DFT results

compound	case	functional	remark	areal density of contacts from the film's Ti to the electrode's Al [per nm²]	shortest length of contacts from the film's Ti to the electrode's Al [Å]	mean length of contacts from the film's Ti to the electrode's Al [Å]	areal density of contacts from the film's Zr to the electrode's Al [per nm²]	shortest length of contacts from the film's Zr to the electrode's Al [Å]	mean length of contacts from the film's Zr to the electrode's Al [Å]
Al(001)/P4mm-PbZr0.5Ti0.5O3(001)/Al(001) junction in short circuit	16 cation planes thick, ending in (Zr,Ti)O2 below and PbO above, ordered alloy, fcc Al strained to fit the film, abrupt single-domain model, polarized away from the top interface, at the interface that the polarization points toward	r2SCAN+rVV10	not checked against measurements	12.6	3.17	3.18	12.6	3.17	3.18